DFT results

| Crystal | Space group | Theory | Result |
|---|---|---|---|
| ordered Rb₀.₅K₀.₅InBr₂ | P2/m, #10 | r2SCAN+rVV10 | field gradient Vzz (Rb) 0.43 ×10²¹ V/m²; field gradient's asymmetry (Rb) 0.93; quadrupole coupling size (Rb) 1.40 MHz; highest NQR line (Rb) 0.796 MHz; field gradient Vzz (K) 0.20 ×10²¹ V/m²; field gradient's asymmetry (K) 0.91 |
| Ca2LaAu2 | Pmmn | r2SCAN | interband ε2 (3 eV) 2.5; interband ε2 (5 eV) 7.5 |